Calculated properties

| crystal | symmetry | theory | average volume per atom [A^3/atom] |
|---|---|---|---|
| KPu$_{2}$SnCl$_{8}$ | P2/m | r2SCAN+U | 32.2 |
| Cu2 Ru1 Sc1 | P4/mmm, tetragonal | r²SCAN | 14.0 |